First-principles data

a-InGaZnO4 (low density, 5.53 g/cc), Zn atom (bonded to 4 O; 3.50 Å from the defect) at interstitial H (charge -1; as H on metal; nearest metals Ga at 1.6 Å, Zn at 2.0 Å, Ga at 2.6 Å, Zn at 3.1 Å and In at 3.2 Å) by DFT-r2SCAN (remark: such values missed their lab check; a learned potential made the glass; usually not the lowest form at this charge) → ⁶⁷Zn NMR quadrupolar coupling parameter C_Q 26.5 MHz, asymmetry ηQ of the quadrupole coupling tensor 0.63